According to rev-vdW-DF2 on r²SCAN+rVV10 geometries, the reaction Si-O + CH3OH → Si-OCH3 + H-O of one molecule with one Si-O bond in amorphous SiOC (9 at.% C, no H, modeled as Si₄₂C₁₀O₆₄) (local geometry of one site selected for a low transition state: Si–O 1.67 Å, Si–O–Si 158°, 4 O nearest neighbours at the attacked Si, 2 Si at the leaving O) (remark: barely checked against measurements; the glass is a bond-switching model; probably about 0.2 eV too low, to judge by coupled cluster on molecules) has a transition state energy ETS (referenced to the free gas and pristine glass) of -0.35 eV. According to HSE06 on r²SCAN geometries, S on P's site at the P core of the 90° Shockley partial in InP [No. 216] (Burgers vector 1/6⟨112⟩, line along ⟨110⟩, glide plane (111), core structure: glide set, with the double-period reconstruction, one defect per 16.7 Å of line) (remark: the same calculation in r2SCAN missed its lab check in Si; includes the potential of a charged line, which depends on the cell) has a defect–dislocation binding energy at EF = EV + 0.55 eV, positive for attraction of -0.01 eV and a defect–dislocation binding energy at EF = EV + 1.35 eV, positive for attraction of 1.14 eV.